Simulation summary

A fluorine interstitial in baddeleyite-type hafnium oxide (q = -1) was studied in GGA-PBEsol, where its distance between F and its nearest Hf neighbour equals 2.12 Å, its bond-stretching force constant k between F and its nearest Hf neighbor equals 5.5 eV/Å², its F–Hf distance to the 2nd nearest Hf atom equals 2.21 Å, its k_stretch(F–Hf) for the 2nd closest Hf atom to F equals 2.4 eV/Å², its distance between F and its nearest O neighbour equals 2.24 Å and its bond-stretching force constant k between F and its nearest O neighbor equals 7.4 eV/Å².